First-principles data

Task: estimate the PBEsol result for Pd7Be (R3).
Answer: signed spin polarisation of the current (majority +, minority −) 0.0 %

Task: estimate the r2SCAN result for NaO8S2Sc (#12).
Answer: volume 13 Å3/atom